First-principles data

NiFeCr4S8 (#216) by DFT-r2SCAN → electric field gradient V_zz at Ni -13.9 ×10²¹ V/m², quadrupole asymmetry parameter for nickel 0.00, magnitude of the Ni quadrupole coupling constant 54.3 MHz, highest nuclear quadrupole resonance frequency of nickel 27.2 MHz, electric field gradient V_zz at Fe 1.78 ×10²¹ V/m², quadrupole asymmetry parameter for iron 0.00
C14H14CoN8O2 (#14) by r2SCAN+rVV10 → electric field gradient V_zz at Co -11.7 ×10²¹ V/m², quadrupole asymmetry parameter for cobalt 0.97, magnitude of the Co quadrupole coupling constant 119 MHz, highest nuclear quadrupole resonance frequency of cobalt 22.9 MHz, electric field gradient V_zz at O -18.5 ×10²¹ V/m², quadrupole asymmetry parameter for oxygen 0.33